Computed values

Within r2SCAN, GdInO3 (P63cm) (remark: the magnetic order is undecided) is found to have a magnetic moment of 0.5 μ_B/atom. PrIrAl4Si2 (No. 123) was studied in r2SCAN, where its density ρ equals 5.71 g/cm³, its energy above the convex hull of competing phases equals -23 meV/atom and its total density of states (TDOS) at EF equals 0.23 per eV per atom. The phosphorus interstitial (P_i) in Nb14S5 (No. 62) was studied in r2SCAN, where its binding energy for single-P insertion equals -0.54 eV, its relaxation volume Ω_rel of an interstitial phosphorus atom equals 18.0 Å³ and its change in total magnetization of the cell upon insertion of one P atom equals 0.00 μ_B. Zr7Te (Fm-3m) was studied in r2SCAN with the RPA's correction, where its RPA-corrected average energy of a set of vacancies equals 2.13 eV. Within r2SCAN, Li8Ta7MoO24 (No. 8) (remark: the magnetic order is undecided) is found to have a magnetic moment of 0.0 μ_B/atom. Within r2SCAN, the (10-12) surface of BaCuAs (P63/mmc) is found to have a r²SCAN ΔE_ads(H) of -0.52 eV, a r²SCAN ΔE_ads(Cl) of -2.43 eV and a r2SCAN adsorption energy of H relative to that of Cl of 1.91 eV. The (150) facet of LaAgSi2 (No. 63) was studied in PBEsol, where its work function Φ equals 3.8 eV. Within r2SCAN, Rb2Cu2ThS4 (C2/m) is found to have a volume of 24 Å³ per atom.